DFT results

| compound | symmetry | system | functional | remark | total-energy difference E − E(ordered I4̄) [meV per atom] |
|---|---|---|---|---|---|
| MgAg₂SnTe₄ | #39 | - | PBEsol+D3(BJ) | doubtful: it includes the strain energy of another functional's geometry | 2.575 |
| Ag₂ZnAlTe₄ | #40 | - | HSE03 | doubtful: it includes the strain energy of another functional's geometry | 11.17 |
| MgCdSi₂As₄ | #42 | - | PET-MAD-S 1.6 (machine-learned potential) | - | 76.47 |
| BeCdSnO4 | P-42c | - | DFT-HSE06 | - | 34.89 |
| CuAgAl₂Te₄ | #1 | - | DFT-HSE06 | doubtful: it includes the strain energy of another functional's geometry | 55.62 |
| SnGe₂C₄Si | #121 | - | DFT-r2SCAN | - | -14.82 |
| Ag₂CuPS₄ | #40 | - | DFT-PBEsol | - | 11.02 |
| Hg₂SnSiP₄ | #42 | - | DFT-PBEsol | - | 39.16 |
| AgCuHgGeSe4 | Aem2 | - | mBEEF | doubtful: it includes the strain energy of another functional's geometry | 44.83 |
| AgCdSbS₄ | #5 | C2 order | DFT-PBEsol | - | 135.2 |
| MgHgSi₂As₄ | #42 | - | DFT-r2SCAN | doubtful: it includes the strain energy of another functional's geometry | 87.34 |
| BeZnSnGeP₄ | #40 | - | PBEsol+D3 | doubtful: it includes the strain energy of another functional's geometry | 29.22 |
| Li₂InBS₄ | #40 | - | DFT-HSE06 | doubtful: it includes the strain energy of another functional's geometry | 49.68 |
| CdHgZn₂S₄ | #40 | - | LDA+U | doubtful: it includes the strain energy of another functional's geometry | 12.89 |
| MgBeSnPbP₄ | #39 | - | DFT-PBEsol | - | 18.94 |
| Cd₂SnSiAs₄ | #42 | - | DFT-PBEsol | - | 40.96 |
| NaBaAgHfS₄ | #113 | - | optB88-vdW | doubtful: it includes the strain energy of another functional's geometry | 5.030 |
| Cu₂ZnGeTe₄ | #39 | - | DFT-HSE06 | doubtful: it includes the strain energy of another functional's geometry | 64.25 |
| CuHg₂GaSe₄ | #42 | - | SOGGA11-X | doubtful: it includes the strain energy of another functional's geometry | 11.43 |
| Li₂TlGaSe₄ | #42 | - | OFR2 | doubtful: it includes the strain energy of another functional's geometry | 5.488 |
| Cd₂GeSe₄ | #39 | - | PBEsol+D3(BJ) | doubtful: it includes the strain energy of another functional's geometry | 59.39 |
| SnGeSi₆ | #5 | C2 order | DFT-PBEsol | - | -1.473 |
| MgZnSn2As4 | Fmm2 | - | MS-PBEl | doubtful: it includes the strain energy of another functional's geometry | 8.716 |
| BeZnSi₂As₄ | #5 | - | mBEEF | doubtful: it includes the strain energy of another functional's geometry | 0.425 |
| Cu₂ZnSnS₄ | #39 | - | PET-MAD-S 1.6 (machine-learned potential) | - | 85.29 |
| AgCuHgGeTe₄ | #5 | C2 order | DFT-HSE06 | doubtful: it includes the strain energy of another functional's geometry | 93.70 |
| InGaAlTe₄ | #113 | P-4 order with 33% unlike pairs | HSEsol | doubtful: it includes the strain energy of another functional's geometry | 9.217 |
| BeHgGe₂P₄ | #42 | - | DFT-HSE06 | - | 7.646 |
| Ag₂InAsS₄ | #39 | - | mBEEF | doubtful: it includes the strain energy of another functional's geometry | -40.36 |
| SiGeS₄ | #17 | - | MACE-MPA-0 (machine-learned potential) | - | 3.634 |
| BeZnGe₂N₄ | #121 | - | DFT-PBEsol | doubtful: it relaxed to a cell whose proportions differ from the given one's by over 8% | -4.404 |
| Ag₂CuNTe₄ | #121 | - | WC | doubtful: it includes the strain energy of another functional's geometry | 48.26 |